Simulation summary

At the LAK on r²SCAN geometries level, an O atom (bonded to 1 In and 3 Ga; 2.39 Å from the defect) at an O vacancy (charge +2; the missing O was bonded to 2 In and 2 Ga; nearest metals Ga at 2.0 Å, Ga at 2.3 Å, In at 2.5 Å, In at 2.5 Å and Ga at 3.0 Å) in amorphous InGaZnO4 (cooled at 3 K/ps) (remark: such values missed their lab check; a learned potential made the glass) shows a ¹⁷O QCC (C_Q) of 2.98 MHz.